Calculated properties

Formula	Space group	System	Method	Remark	Substitutional energy [eV]
Mg2Rh5ZnB2	P4/mbm	Cd substituting for Mg, 1 in 8	vdW-DF3-opt1	doubtful: it includes the strain energy of another functional's geometry	1.09
β′-Mg9Si5	-	Li_Mg (4-fold site), 1 of 18 replaced	DFT (PBEsol)	-	-0.05
In2GaSb3	C2/m, no. 12	Cd_Ga, 1 of 4 replaced	DFT (r2SCAN)	-	-0.14
Si2Te2I	P-1, no. 2	P_Si (next to 1 Si and 3 Te), 1 of 12 replaced	HSE06+D3(BJ)	doubtful: it includes the strain energy of another functional's geometry	1.29